Computed values

Compound	Space group	Method	Result
TiW2O7	Pbam, #55	r2SCAN+U+rVV10	V/N 11.9 A^3/atom
Y2ZnAs2Se	R3m, #160	r2SCAN+rVV10	formation energy from the elements -1.27 eV/atom